r²SCAN gives Gd<sub>2</sub>Mo<sub>4</sub>O<sub>15</sub> (P-1) a mass per unit volume of 4.88 g cm⁻³, a decomposition energy ΔE<sub>d</sub> (compound minus competing phases) of 0 meV per atom and an energy of cohesion of 6.07 eV/atom.
r2SCAN+rVV10 gives CuCdSnGeSiAs5 (P1) a mass per unit volume of 5.43 g cm⁻³, a decomposition energy ΔE<sub>d</sub> (compound minus competing phases) of 17 meV per atom and an energy of cohesion of 3.41 eV/atom.
r2SCAN+rVV10 predicts that BiInS<sub>2</sub> (Pnma) (spin-restricted) has a mass per unit volume of 6.00 g cm⁻³, an energy of cohesion of 3.30 eV/atom and a total density of states (TDOS) at E<sub>F</sub> of 0.032 per eV per atom.
r²SCAN gives YRu<sub>2</sub> (Fd-3m) a mass per unit volume of 9.12 g cm⁻³, a decomposition energy ΔE<sub>d</sub> (compound minus competing phases) of 27 meV per atom, an energy of cohesion of 5.86 eV/atom and a total density of states (TDOS) at E<sub>F</sub> of 0.86 per eV per atom.
r2SCAN+rVV10 predicts that RbErSbF<sub>7</sub> (Cmcm) has a mass per unit volume of 4.95 g cm⁻³ and a decomposition energy ΔE<sub>d</sub> (compound minus competing phases) of 110 meV per atom.
r²SCAN predicts that Ti2Pd2In (P4/mbm) has a mass per unit volume of 8.30 g cm⁻³, a decomposition energy ΔE<sub>d</sub> (compound minus competing phases) of 8 meV per atom, an energy of cohesion of 4.52 eV/atom and a total density of states (TDOS) at E<sub>F</sub> of 0.71 per eV per atom.
r²SCAN predicts that La<sub>4</sub>Ge<sub>3</sub> (I-43d) has a mass per unit volume of 6.20 g cm⁻³, an energy of cohesion of 4.88 eV/atom and a total density of states (TDOS) at E<sub>F</sub> of 0.025 per eV per atom.
r²SCAN predicts that InGaO<sub>3</sub> II has a mass per unit volume of 6.71 g cm⁻³, a decomposition energy ΔE<sub>d</sub> (compound minus competing phases) of -2 meV per atom and an energy of cohesion of 4.72 eV/atom.